Relaxed structures from a DFT study of interstitial H near the interface of amorphous Al2O3 on amorphous Si3N4

They can include metastable forms and reference structures, such as a clean host or a free molecule. Learned potentials proposed many of the starting structures, and made any amorphous part.

A periodic cell (Al52HN72O78Si54, net moment 1 μB), relaxed in r2SCAN:
257
Lattice="11 0 0 0 11 0 0 0 22.616" pbc="T T T"
Si 0.914 6.13 0.14
Si 5.876 1.073 0.216
N 6.644 2.617 0.2
O 0.156 4.666 0.235
N 4.562 4.741 0.232
N 10.776 1.859 0.422
N 0.137 10.165 0.413
O 0.034 7.438 0.527
Al 2.026 9.826 0.615
Si 6.037 4.131 0.736
Si 10.166 8.816 0.704
N 2.324 3.111 0.8
Al 8.857 2.311 0.941
O 8.664 0.509 1.1
Si 3.193 1.614 1.083
Si 3.195 4.51 1.247
N 2.251 5.932 1.156
Si 3.378 7.217 1.241
N 1.995 0.491 1.32
N 6.93 9.096 1.335
Si 0.335 0.562 1.521
N 8.815 5.985 1.654
N 6.139 0.537 1.812
N 2.578 8.597 1.78
Si 7.558 10.638 1.967
N 4.778 6.907 2.221
N 6.472 4.586 2.325
N 9.531 8.94 2.261
Si 5.884 8.286 2.449
N 4.006 1.672 2.608
Si 8.181 4.693 2.644
Si 8.689 7.441 2.606
N 8.893 3.12 2.671
N 3.728 4.372 2.942
Si 4.98 0.271 3.035
Si 5.129 5.404 3.116
N 4.817 9.483 3.084
N 10.943 0.243 3.159
N 7.123 7.456 3.315
Si 3.159 9.031 3.329
Si 9.719 10.076 3.606
N 8.108 10.722 3.639
Si 3.401 2.826 3.718
N 1.702 2.362 3.971
H 2.399 6.842 3.954
N 9.512 7.166 4.046
Si 1.356 0.646 4.129
N 2.698 10.534 4.053
N 0.451 4.908 4.235
Si 8.844 3.037 4.422
N 8.464 4.925 4.44
N 2.69 7.712 4.391
N 5.602 0.61 4.571
N 5.7 5.666 4.743
Si 10.123 5.778 4.741
Si 7.238 6.449 4.696
Si 7.221 0.379 4.981
Si 0.731 3.409 4.968
N 10.062 9.482 5.199
N 7.646 2.168 5.267
N 4.042 2.73 5.342
N 10.226 2.742 5.468
Si 9.349 7.96 5.586
N 1.163 0.238 5.799
Si 2.674 10.286 5.818
Si 4.878 1.308 5.918
N 7.654 7.473 5.994
Si 2.869 7.881 6.088
N 10.272 6.667 6.224
Si 5.165 5.623 6.364
N 7.212 10.289 6.359
Si 10.864 10.419 6.437
N 1.508 3.703 6.47
N 4.56 7.389 6.633
N 3.805 0.243 6.681
Si 3.213 3.442 6.671
Si 7.135 2.929 6.78
N 3.726 5.023 6.911
N 9.701 0.518 7.077
Si 7.19 8.651 7.122
N 6.036 1.651 7.184
Si 10.004 2.179 7.174
N 6.22 4.423 7.22
N 1.856 6.894 7.206
Si 0.197 6.594 7.6
Si 8.334 10.695 7.584
N 8.782 9.006 7.736
N 0.44 9.466 7.728
N 8.603 2.954 7.77
N 3.488 2.546 8.111
Si 0.87 3.972 8.106
Si 2.937 5.926 8.156
Si 4.514 8.063 8.203
Si 3.504 0.819 8.27
N 0.225 2.443 8.443
N 10.7 5.12 8.435
N 3.324 9.184 8.457
N 6.174 8.42 8.56
Si 10.15 8.899 8.714
Si 6.249 1.173 8.845
Si 1.805 9.741 8.784
N 1.985 0.427 8.872
Si 6.017 4.127 9.015
N 2.167 4.655 8.975
N 10.66 7.388 9.024
N 7.579 0.084 9.07
N 3.886 6.834 9.317
N 4.76 0.593 9.435
Si 8.287 3.337 9.441
N 6.715 2.626 9.542
N 7.486 4.907 9.528
Si 3.247 3.479 9.574
Si 1.133 1.629 9.707
N 4.66 4.315 10.009
Si 10.585 6.018 9.956
N 9.88 9.839 10.057
Si 6.191 8.498 10.305
N 1.518 9.231 10.4
Al 3.116 8.267 10.496
Si 8.35 10.403 10.476
N 2.283 2.562 10.635
N 9.343 3.176 10.787
O 6.282 6.808 10.848
Si 7.625 5.793 10.886
N 0.214 0.942 10.983
Al 4.514 5.87 10.98
O 9.224 6.116 10.967
N 4.754 9.177 10.956
Si 0.254 10.153 11.039
Si 4.593 10.916 10.978
O 0.722 5.849 11.053
N 7.483 9.093 11.222
Si 9.789 1.706 11.572
N 8.584 0.561 11.666
O 3.411 7.021 11.84
O 3.245 0.187 11.939
N 5.669 0.508 12.159
Al 2.621 1.833 12.307
Al 9.232 4.172 12.357
O 7.603 5.027 12.421
O 10.966 9.835 12.553
O 4.907 5.229 12.761
Al 0.937 5.853 12.759
Al 7.331 0.367 12.92
Al 7.262 8.509 12.989
O 3.963 2.817 13.091
O 9.798 2.438 13.178
O 10.532 4.816 13.293
O 1.947 4.478 13.355
Al 4.231 7.33 13.405
Al 4.703 10.276 13.391
Al 5.324 1.811 13.457
O 6.112 7.294 13.48
O 1.399 1.753 13.709
O 1.109 7.273 13.667
Al 6.429 5.542 13.788
O 8.852 8.298 13.808
Al 9.895 9.758 13.816
Al 0.561 3.409 13.905
Al 3.648 4.453 13.914
O 6.588 9.893 13.922
O 7.056 1.833 13.972
O 3.888 8.913 13.969
O 8.704 10.96 14.261
O 4.474 0.627 14.505
O 3.756 6.209 14.711
Al 8.769 1.765 14.842
Al 0.969 0.56 15.028
Al 0.862 8.214 15.025
O 0.221 9.869 15.008
O 5.92 4.32 15.139
O 7.836 5.993 15.056
Al 8.799 7.428 15.389
O 8.732 3.459 15.514
Al 7.432 10.291 15.577
O 10.478 1.296 15.698
O 0.526 3.616 15.691
O 3.378 3.71 15.653
O 10.512 7.37 15.945
O 2.307 0.161 16.095
Al 4.216 0.293 16.207
Al 7.441 4.594 16.151
Al 3.109 6.787 16.204
O 2.176 8.283 16.197
O 8.106 8.792 16.325
O 8.142 0.887 16.438
Al 4.933 3.489 16.502
O 6.002 10.694 16.512
O 1.775 5.699 16.623
Al 10.052 3.585 16.666
Al 1.964 3.938 16.678
O 4.857 1.786 16.916
Al 0.174 6.297 17.184
Al 2.293 9.735 17.239
Al 9.907 0.805 17.344
Al 6.609 1.345 17.314
O 6.791 3.218 17.346
O 9.791 5.191 17.393
O 6.842 5.682 17.542
O 4.213 6.81 17.569
O 3.939 10.123 17.578
O 9.591 2.479 17.968
O 4.537 4.201 18.101
O 9.557 10.19 18.061
Al 5.886 6.982 18.174
Al 8.223 8.945 18.218
O 0.485 0.792 18.348
O 1.522 3.401 18.307
O 6.386 8.612 18.285
Al 5.439 10.117 18.534
O 1.328 9.253 18.585
O 6.729 0.397 18.845
Al 6.323 4.365 18.754
O 0.765 6.417 18.822
O 8.981 7.429 18.809
Al 3.707 6.128 19.185
Al 9.241 5.732 19.321
Al 10.982 10.27 19.277
Al 1.491 1.885 19.408
Al 9.231 3.122 19.537
Al 4.031 3.337 19.645
O 7.941 4.443 19.593
O 3.289 1.752 19.68
O 10.374 4.419 19.791
O 5.425 6.099 19.768
Al 1.304 7.801 19.832
Al 1.122 4.782 19.929
O 3.12 7.654 19.857
O 2.966 4.763 19.985
O 8.017 9.413 20.102
O 4.582 10.132 20.101
O 5.718 3.395 20.172
Al 7.912 0.263 20.288
O 9.801 0.231 20.45
O 8.139 2.054 20.371
O 10.887 8.753 20.405
Al 9.242 8.133 20.585
O 1.414 0.496 20.689
Al 3.37 0.291 20.906
O 1.087 3.098 20.919
Al 4.139 8.633 21.046
O 9.132 6.399 21.057
Al 7.241 3.37 21.205
O 1.175 6.281 21.156
O 5.947 8.034 21.428
Al 10.949 0.468 21.696
O 2.874 9.681 21.738
O 6.785 0.022 21.785
Al 5.37 6.261 21.771
Al 7.098 9.19 22.117
O 6.876 5.209 22.187
O 8.825 3.688 22.282
O 3.91 7.301 22.297
O 8.9 8.698 22.277
N 4.22 1.101 22.41
Al 8.76 5.444 22.498
Si 0.835 3.178 22.572

A periodic cell (Al52HN72O78Si54, charge +1), relaxed in r2SCAN:
257
Lattice="11 0 0 0 11 0 0 0 22.616" pbc="T T T"
Si 5.862 1.077 0.221
N 6.626 2.62 0.199
O 0.145 4.681 0.239
N 4.542 4.77 0.239
Si 0.898 6.148 0.154
N 10.778 1.868 0.443
N 0.142 10.186 0.446
O 0.029 7.468 0.539
Si 6.016 4.138 0.726
Si 10.152 8.842 0.702
Al 2.023 9.839 0.691
N 2.314 3.125 0.813
Al 8.849 2.316 0.949
O 8.654 0.514 1.091
Si 3.186 1.632 1.118
N 2.232 5.962 1.176
Si 3.173 4.535 1.257
Si 3.354 7.247 1.326
N 1.999 0.503 1.408
N 6.892 9.096 1.354
Si 0.335 0.585 1.553
N 8.791 5.984 1.623
N 6.133 0.539 1.814
N 2.563 8.633 1.902
Si 7.554 10.639 1.964
N 9.475 8.978 2.24
N 6.452 4.594 2.31
N 4.745 6.929 2.309
Si 5.881 8.288 2.499
N 4.007 1.692 2.642
Si 8.162 4.694 2.625
Si 8.689 7.432 2.58
N 8.866 3.121 2.668
N 3.712 4.382 2.94
Si 5.005 0.317 3.061
Si 5.114 5.392 3.12
N 10.949 0.245 3.197
N 4.839 9.508 3.18
N 7.134 7.428 3.317
Si 3.181 9.098 3.429
Si 9.694 10.09 3.589
N 8.1 10.759 3.635
Si 3.393 2.858 3.741
N 1.726 2.372 4.037
N 9.614 7.173 3.957
N 0.424 4.87 4.13
H 1.893 7.223 4.091
Si 1.348 0.688 4.173
N 2.732 10.573 4.223
Si 8.878 3.081 4.419
N 8.445 4.958 4.409
N 2.549 7.867 4.535
N 5.628 0.708 4.579
Si 10.174 5.751 4.648
N 5.699 5.596 4.745
Si 7.22 6.395 4.686
Si 7.244 0.441 4.973
Si 0.74 3.495 4.986
N 10.014 9.472 5.176
N 7.679 2.214 5.282
N 4.075 2.848 5.364
N 10.24 2.773 5.496
Si 9.357 7.905 5.482
N 1.116 0.276 5.867
Si 4.958 1.462 5.916
N 7.646 7.485 5.936
Si 2.696 10.554 5.973
N 10.189 6.605 6.186
Si 2.796 7.58 6.169
N 7.19 10.327 6.336
Si 5.176 5.555 6.364
Si 10.772 10.431 6.394
N 1.511 3.705 6.526
N 4.543 7.299 6.495
N 3.879 0.447 6.715
Si 3.189 3.492 6.701
Si 7.205 2.965 6.797
N 3.757 5.039 7.035
Si 7.174 8.689 7.021
N 9.641 0.529 7.054
N 6.096 1.708 7.212
Si 10.021 2.175 7.179
N 6.27 4.447 7.234
N 1.726 6.684 7.16
N 2.923 9.138 7.211
Si 0.065 6.464 7.568
Si 8.28 10.718 7.596
N 0.294 9.446 7.66
N 8.632 2.95 7.819
N 8.656 9.026 7.801
Si 4.442 8.148 7.941
Si 0.871 3.931 8.142
N 3.529 2.642 8.171
Si 2.863 5.921 8.214
Si 3.564 0.966 8.3
N 6.04 8.52 8.426
N 0.252 2.379 8.472
N 10.654 5.042 8.497
Si 1.727 9.69 8.515
Si 10.058 8.844 8.671
N 2.074 0.341 8.782
Si 6.269 1.22 8.872
Si 6.045 4.18 9.014
N 10.602 7.345 8.957
N 7.591 0.139 9.103
N 2.121 4.677 9.075
N 3.652 7.179 9.13
N 4.783 0.582 9.433
Si 8.298 3.327 9.475
N 7.532 4.915 9.549
N 6.687 2.674 9.598
Si 3.246 3.538 9.62
Si 1.19 1.553 9.675
N 4.649 4.477 9.96
Si 10.581 6.032 9.971
N 9.889 9.775 10.033
Si 6.109 8.485 10.197
N 1.606 9.16 10.158
Si 8.357 10.348 10.453
N 2.336 2.496 10.622
Al 3.08 8.156 10.632
N 9.337 3.104 10.825
O 6.258 6.781 10.805
N 4.668 9.169 10.82
Si 7.673 5.81 10.898
Si 0.316 10.057 10.932
N 0.271 0.85 10.954
O 9.236 6.207 10.977
Si 4.577 10.899 10.976
O 0.733 5.95 11.073
N 7.416 9.05 11.13
Al 4.689 5.755 11.218
Si 9.839 1.623 11.562
N 8.663 0.438 11.701
O 3.231 0.153 11.92
O 3.515 6.923 11.873
N 5.677 0.471 12.153
Al 2.634 1.795 12.314
Al 9.213 4.049 12.426
O 7.642 5.026 12.431
O 0.076 9.602 12.425
Al 0.93 5.819 12.778
Al 7.358 0.349 12.918
O 4.998 5.11 12.854
Al 7.277 8.483 12.931
O 3.972 2.79 13.082
O 9.834 2.36 13.182
O 10.546 4.753 13.278
O 1.974 4.455 13.353
Al 4.767 10.284 13.434
Al 5.348 1.805 13.452
Al 4.258 7.332 13.477
O 6.126 7.263 13.451
O 1.421 1.722 13.71
O 1.207 7.221 13.69
Al 9.946 9.753 13.671
O 8.872 8.294 13.751
O 7.089 1.822 13.94
Al 0.599 3.375 13.918
Al 6.499 5.521 13.856
O 3.893 8.928 13.919
O 6.619 9.864 13.888
Al 3.659 4.408 13.966
O 8.748 10.928 14.255
O 4.487 0.637 14.508
O 3.797 6.194 14.744
Al 8.813 1.727 14.861
O 0.264 9.872 14.885
Al 1 0.54 15.046
Al 0.897 8.217 15.004
O 7.873 5.99 15.072
O 5.971 4.306 15.182
Al 8.834 7.444 15.362
O 8.766 3.438 15.502
Al 7.484 10.274 15.567
O 10.512 1.27 15.716
O 0.56 3.585 15.694
O 3.406 3.691 15.67
O 10.544 7.38 15.921
O 2.336 0.136 16.111
Al 4.253 0.283 16.221
Al 7.492 4.583 16.198
Al 3.107 6.771 16.232
O 2.202 8.287 16.194
O 8.127 8.776 16.315
O 8.175 0.873 16.44
O 6.034 10.703 16.44
Al 4.971 3.474 16.527
O 1.771 5.684 16.607
Al 10.084 3.572 16.669
Al 1.985 3.926 16.7
O 4.879 1.774 16.931
Al 0.177 6.3 17.183
Al 6.628 1.317 17.31
Al 2.334 9.721 17.269
Al 9.931 0.799 17.365
O 6.821 3.201 17.367
O 9.792 5.189 17.361
O 6.844 5.677 17.562
O 4.197 6.809 17.605
O 3.986 10.111 17.591
O 9.609 2.477 17.974
O 4.547 4.184 18.109
O 9.577 10.178 18.061
Al 5.881 6.973 18.199
Al 8.23 8.94 18.214
O 1.523 3.397 18.318
O 6.386 8.606 18.28
O 0.498 0.787 18.372
O 1.353 9.252 18.607
Al 5.437 10.095 18.611
O 6.727 0.371 18.841
Al 6.322 4.352 18.77
O 0.801 6.421 18.812
O 8.996 7.426 18.8
Al 3.698 6.15 19.231
Al 9.219 5.737 19.335
Al 10.991 10.263 19.293
Al 1.49 1.889 19.433
Al 9.234 3.122 19.543
O 7.939 4.439 19.602
O 3.284 1.755 19.704
Al 4.029 3.337 19.658
O 10.37 4.436 19.776
O 5.418 6.099 19.79
Al 1.117 4.788 19.938
O 3.121 7.664 19.922
Al 1.302 7.796 19.856
O 2.962 4.764 19.993
O 8.018 9.412 20.083
O 4.557 10.136 20.15
O 5.715 3.386 20.183
Al 7.916 0.254 20.296
O 8.133 2.045 20.359
O 10.886 8.753 20.414
O 9.804 0.224 20.465
Al 9.235 8.141 20.587
O 1.415 0.504 20.723
Al 3.347 0.303 20.948
O 1.068 3.107 20.93
O 9.115 6.41 21.058
Al 4.122 8.649 21.114
Al 7.235 3.356 21.207
O 1.158 6.291 21.166
O 5.938 8.039 21.43
Al 10.943 0.475 21.718
O 6.771 0.017 21.79
Al 5.355 6.275 21.8
O 2.865 9.698 21.811
Al 7.077 9.188 22.142
O 6.861 5.204 22.18
O 8.819 3.678 22.268
O 8.886 8.723 22.274
N 4.202 1.113 22.44
O 3.925 7.356 22.394
Al 8.741 5.436 22.484
Si 0.824 3.194 22.587

A periodic cell (Al52HN72O78Si54, charge +1), relaxed in HSE06:
257
Lattice="11 0 0 0 11 0 0 0 22.616" pbc="T T T"
Si 0.878 6.19 0.133
Si 5.839 1.139 0.223
N 6.616 2.682 0.219
O 0.115 4.732 0.241
N 4.524 4.846 0.275
N 10.733 1.923 0.404
N 0.131 10.23 0.439
O 0.021 7.513 0.511
Si 10.145 8.881 0.708
N 2.281 3.22 0.787
Si 5.999 4.201 0.75
Al 2.01 9.903 0.759
Al 8.791 2.366 0.949
O 8.617 0.565 1.109
Si 3.171 1.741 1.07
N 2.178 6.021 1.216
Si 3.152 4.608 1.272
N 1.966 0.618 1.358
Si 3.297 7.313 1.405
N 6.916 9.128 1.378
Si 0.292 0.653 1.502
N 8.779 6.04 1.674
N 6.079 0.576 1.803
N 2.479 8.676 2.026
Si 7.507 10.699 1.978
N 6.422 4.66 2.341
N 9.517 8.983 2.264
N 4.688 7 2.383
N 4.052 1.881 2.542
Si 5.853 8.35 2.506
Si 8.642 7.504 2.617
N 8.832 3.173 2.681
Si 8.132 4.748 2.652
Si 4.897 0.398 3.038
N 3.658 4.495 2.982
N 10.919 0.326 3.139
N 4.833 9.586 3.113
Si 5.092 5.463 3.162
N 7.08 7.482 3.338
H 0.933 5.332 3.47
Si 3.195 9.287 3.457
Si 9.702 10.13 3.582
N 8.095 10.778 3.63
Si 3.393 2.934 3.714
N 2.869 10.956 3.89
Si 1.348 0.824 4.018
N 1.686 2.516 3.954
N 9.47 7.224 4.058
N 0.321 4.921 4.163
Si 8.827 3.096 4.427
N 5.613 0.72 4.542
N 8.422 4.967 4.453
Si 10.028 5.826 4.736
Si 7.2 6.463 4.709
N 5.686 5.646 4.786
Si 7.215 0.429 4.965
Si 0.736 3.497 5.013
N 2.756 8.804 5.112
N 10.054 9.505 5.151
N 7.681 2.186 5.296
N 4.025 2.788 5.345
N 10.215 2.879 5.503
Si 9.32 8.004 5.625
Si 2.728 10.502 5.588
N 1.175 0.257 5.657
Si 4.898 1.386 5.897
N 7.62 7.48 5.996
N 10.23 6.663 6.224
N 7.209 10.308 6.331
Si 10.892 10.432 6.339
Si 5.199 5.533 6.423
N 1.506 3.73 6.512
Si 2.957 7.843 6.483
N 3.818 0.284 6.619
Si 3.184 3.44 6.7
N 4.632 7.243 6.72
Si 7.175 2.905 6.817
N 9.744 0.527 7.01
N 3.782 4.961 7.043
Si 7.173 8.676 7.088
N 6.05 1.638 7.179
Si 10.03 2.187 7.186
N 1.845 6.731 7.217
N 6.278 4.382 7.257
Si 8.378 10.698 7.519
Si 0.172 6.502 7.579
N 8.816 8.99 7.613
N 0.458 9.435 7.606
N 8.618 2.889 7.826
N 3.193 8.985 7.833
N 3.498 2.526 8.125
Si 3.534 0.832 8.222
Si 0.878 3.928 8.15
Si 2.937 5.843 8.241
Si 4.56 8.003 8.246
N 0.257 2.382 8.466
N 10.694 5.073 8.472
N 6.189 8.43 8.559
Si 10.175 8.866 8.603
Si 1.832 9.655 8.629
N 2.048 0.324 8.813
Si 6.268 1.105 8.818
N 7.621 0.033 9.023
Si 6.035 4.063 9.037
N 10.685 7.371 8.963
N 2.152 4.601 9.067
N 4.775 0.477 9.372
N 3.82 6.884 9.383
Si 8.286 3.251 9.49
N 6.702 2.546 9.564
Si 3.262 3.429 9.596
N 7.497 4.812 9.588
Si 1.187 1.533 9.682
N 4.665 4.31 10.002
Si 10.58 6.041 9.956
N 9.912 9.797 9.95
Si 6.192 8.441 10.299
N 1.603 9.148 10.257
Si 8.383 10.33 10.425
N 2.332 2.454 10.627
Al 3.067 8.119 10.701
N 9.351 3.081 10.819
O 6.297 6.752 10.841
N 4.697 9.103 10.83
Si 7.666 5.747 10.905
O 9.207 6.212 10.906
Si 0.295 10.046 10.946
Si 4.579 10.847 10.946
N 0.267 0.833 10.966
Al 4.572 5.806 11.046
O 0.712 5.918 11.067
N 7.476 9.054 11.2
Si 9.836 1.603 11.56
N 8.643 0.444 11.65
O 3.247 0.117 11.908
O 3.436 6.9 11.941
N 5.676 0.422 12.127
Al 2.654 1.763 12.31
Al 9.227 3.997 12.433
O 7.675 4.987 12.44
O 10.966 9.577 12.409
O 4.968 5.174 12.805
Al 0.942 5.801 12.767
Al 7.359 0.307 12.885
Al 7.308 8.464 12.98
O 3.991 2.768 13.084
O 9.806 2.321 13.175
O 10.572 4.702 13.257
Al 5.345 1.749 13.432
O 1.995 4.449 13.352
Al 4.766 10.23 13.409
O 6.167 7.243 13.472
Al 4.304 7.251 13.473
O 1.429 1.71 13.706
O 1.133 7.193 13.709
Al 9.937 9.718 13.718
Al 6.495 5.497 13.823
O 8.878 8.266 13.81
O 7.08 1.776 13.917
Al 0.642 3.369 13.92
Al 3.686 4.407 13.942
O 3.931 8.858 13.903
O 6.621 9.848 13.899
O 8.744 10.907 14.241
O 4.481 0.581 14.484
Al 8.801 1.71 14.833
O 3.82 6.168 14.782
O 0.284 9.86 14.879
Al 0.998 0.535 15.045
Al 0.887 8.195 15.022
O 7.862 5.973 15.089
O 5.959 4.285 15.156
Al 8.818 7.422 15.408
O 8.748 3.423 15.484
Al 7.471 10.263 15.56
O 10.501 1.254 15.706
O 0.556 3.568 15.693
O 3.39 3.683 15.663
O 10.529 7.395 15.961
O 2.333 0.13 16.108
Al 4.254 0.262 16.203
Al 7.469 4.572 16.186
Al 3.105 6.762 16.244
O 2.202 8.279 16.196
O 8.104 8.771 16.338
O 8.164 0.865 16.421
Al 4.954 3.465 16.503
O 6.03 10.686 16.45
Al 10.065 3.573 16.643
O 1.754 5.684 16.598
Al 1.977 3.933 16.693
O 4.887 1.763 16.883
Al 0.167 6.287 17.184
Al 6.619 1.303 17.288
O 9.78 5.186 17.342
Al 2.325 9.719 17.261
Al 9.908 0.807 17.352
O 6.826 3.189 17.356
O 6.798 5.671 17.573
O 3.974 10.116 17.593
O 4.151 6.818 17.657
O 9.591 2.488 17.96
O 4.557 4.153 18.096
O 9.543 10.195 18.066
Al 5.845 6.968 18.235
Al 8.195 8.955 18.225
O 1.5 3.423 18.317
O 6.357 8.605 18.309
O 0.475 0.803 18.364
O 1.321 9.265 18.589
Al 5.415 10.104 18.625
Al 6.313 4.317 18.741
O 6.711 0.384 18.839
O 0.803 6.434 18.806
O 8.962 7.444 18.828
Al 3.653 6.229 19.298
Al 10.962 10.281 19.274
Al 1.477 1.908 19.415
Al 9.183 5.765 19.372
Al 9.208 3.15 19.517
O 7.913 4.463 19.609
O 3.265 1.796 19.697
Al 4.016 3.374 19.65
O 10.34 4.466 19.769
O 5.359 6.169 19.849
Al 1.264 7.824 19.843
Al 1.099 4.798 19.903
O 2.944 4.795 19.974
O 3.071 7.731 19.989
O 7.987 9.44 20.105
O 5.7 3.429 20.197
O 4.517 10.168 20.158
Al 7.898 0.288 20.296
O 8.124 2.083 20.371
O 10.86 8.78 20.404
O 9.787 0.249 20.454
Al 9.21 8.177 20.601
O 1.411 0.53 20.705
O 1.041 3.141 20.915
Al 3.332 0.353 20.957
O 9.086 6.447 21.085
Al 7.224 3.405 21.215
O 1.144 6.303 21.153
Al 4.093 8.709 21.171
O 5.893 8.104 21.488
Al 10.939 0.508 21.69
O 6.752 0.07 21.796
Al 5.322 6.343 21.839
O 2.887 9.78 21.901
O 6.833 5.279 22.225
Al 7.066 9.245 22.159
O 8.784 3.745 22.291
O 8.876 8.768 22.286
N 4.19 1.21 22.406
Al 8.708 5.495 22.523
O 3.886 7.433 22.479
Si 0.789 3.248 22.562
